GW (G0W0@PBEsol) run on cubic Be4S3Se [P-43m] finished: calculated VBM–CBM gap = 3.81 eV
HSE06@PBE run on I6SnZn, nanosheet finished: calculated VBM–CBM gap = 1.69 eV